Simulation summary

With r²SCAN+rVV10, we obtain for a free-standing (100) slab of polar orthorhombic (Pca21) ZrO2 with 6 cation layers (polar c axis, coverage of 2 HF per 26 Å² on each face) (remark: not checked against measurements; the bare film is only metastable; sensitive to the arrangement of H) a change in ionisation energy from the bare film (from the bulk band edge, mean of both faces) of -0.17 eV.

With r²SCAN+rVV10, we obtain for a free-standing (001) film of 6 cation layers cut from tetragonal (P42/nmc) Hf0.5Zr0.5O2 (indexed on a 3.6 × 3.6 × 5.2 Å cell, Hf and Zr in alternate planes, with 2 HF taken up on each face per 26 Å² cell) (remark: not checked against measurements; the bare film is only metastable; it may have no barrier to the lower form; sensitive to the arrangement of H; only metastable) a change in ionisation energy from the bare film (from the bulk band edge, mean of both faces) of -0.19 eV.